Computed values

compound  symmetry  system  theory  mean distance to the closest neighbouring atom [Å]  d_min(N–first shell) [Å]  longest N–neighbour distance in the first coordination sphere [Å]
GeSi2N4  #11  ε = +1.6% along [010], all other strain components zero  GGA-PBEsol  1.755  1.735  1.856